First-principles data

At the r2SCAN with HSE06 band edges level, a Sm dopant on a La site in La2Si2O7 (lanthanum pyrosilicate) (P1) (1a position with (x, y, z) = (0.06, 0.53, 0.48)) shows a unpaired electrons outside 4f shells (charge 0) of 0.00 and a unpaired electrons outside 4f shells (charge -1) of 1.
According to r2SCAN+rVV10 with HSE06 band edges, KLaTe2 (R-3m) has a p type limit above valence band of 0.29 eV and a n type limit below conduction band of -0.40 eV.
At the r2SCAN+rVV10 with HSE06 band edges level, a missing N atom in C16H12N2O8 (P-1) (2i site, fractional coordinates 0.23, 0.19, 0.63, in equilibrium with the competing phases the host would decompose into) shows a formation energy with Fermi level in mid gap of 0.48 eV.
According to DFT (r2SCAN), the (111) surface of GdCu2O4 (C2/c) (ending in Cu over O, from the bulk band edges) has an electron affinity of 4.3 eV.
According to DFT (r2SCAN), the (103) facet of NdNi2As2 (I4/mmm) (Ni-terminated, with As beneath) has an outer atoms move out from slab middle (Ni) of -0.44 Å.
According to r2SCAN with HSE06 band edges, a missing Se atom in Ag2HgGeSeS3 (Cm) (remark: further charges may be stable) has a transition level above valence band (+2/0) of 0.50 eV and a transition level below conduction band (+2/0) of 0.54 eV.
At the r2SCAN+rVV10 level, Sr2TeAt2 (P-3m1) shows a calculated layer band gap of 3.09 eV, a calculated layer least direct gap of 3.67 eV and a calculated layer band gap with spin-orbit coupling of 2.49 eV.
At the r2SCAN+rVV10 with HSE06 band edges level, interstitial Se in Sc2GeSe4 (Fd-3m) (in the growth that favours it most) (remark: further charges may be stable) shows a formation energy with Fermi level in mid gap of 0.93 eV.
According to r2SCAN with HSE06 band edges, interstitial N in Si2(CN2)N2 (Aea2) has a transition level above valence band (+1/0) of 1.58 eV, a transition level below conduction band (+1/0) of 4.20 eV, a transition level above valence band (0/-1) of 2.31 eV, a transition level below conduction band (0/-1) of 3.46 eV, a transition level above valence band (-1/-2) of 3.43 eV and a transition level below conduction band (-1/-2) of 2.34 eV.
According to r2SCAN+rVV10, Ag2TeBr6 (R-3) has a nearest neighbours (Te–Br) of 2.73 Å and a nearest neighbours (Ag–Br) of 2.82 Å.
According to hybrid DFT (HSE06), a randomly substituted solid solution of Sr2Cu0.25Pd0.75O3 (Immm) has a calculated band gap of 2.5 eV.
According to r2SCAN with HSE06 band edges, Ag vacancy in AgNb3O8 (Ibam) (in equilibrium with the phases into which the crystal would decompose) (remark: further charges may be stable) has a formation energy with Fermi level in mid gap of 0.26 eV.
According to r2SCAN with HSE06 band edges, a Co dopant on a Zn site in CaZn2As2 (P-3m1) has an emission width at 300 K (electron capture at charge 0) of 0.23 eV.
At the DFT (r2SCAN) level, the (10-10) facet of SmPdSb (P63/mmc) (terminated by half a plane of Sm, with PdSb beneath) shows a tensile surface stress averaged over directions of -1.0 N/m.
At the DFT (r2SCAN) level, the (010) facet of Eu8In3 (P-1) (terminated by half a plane of Eu, with In beneath and, on the other side, terminated by half a plane of Eu, with Eu2In beneath) shows a mean surface energy of 0.68 J/m² and a mean tensile surface stress averaged over directions of 0.4 N/m.
At the r2SCAN+rVV10 level, the (103) facet of V2O5 (vanadia) (Pnma) (terminated by 2 O (out of VO2), with O (out of VO2), O, O, V, V, VO (out of VO2), V (out of VO2) and 2 O beneath) shows a filled surface states above valence top of 0.86 eV, an empty surface states below conduction bottom of 0.15 eV and a tensile surface stress averaged over directions of 1.2 N/m.